HSE06 run on tetragonal LaAuGa6 (space group P4/mmm), external pressure of 15 GPa finished: V/N = 17.3 Å3/atom
OFR2 run on TaW3 (space group Immm) finished: DOS near E_F (about ±0.2 eV) = 0.368 states/eV per atom, average Fermi velocity = 7.749 10⁵ m/s
PET-OMAD-S (machine-learned potential) run on GaAlP2 (space group R3m), -0.75% biaxial strain in the (0001) plane finished: V/N = 20.1 Å3/atom
PBEsol run on tetragonal AgTaW2Mo4 (space group P4/mmm) finished: minimum optical phonon frequency ω_min at the Γ point (imaginary modes negative) = 97.80 cm⁻¹, basal-plane resistivity due to electron-phonon scattering at 300 K = 26.02 μΩ cm, c-axis ρ_e-ph at 300 K = 22.63 μΩ cm, electron-phonon mass enhancement parameter λ = 0.447, electronic mean free path at T = 300 K = 5.463 nm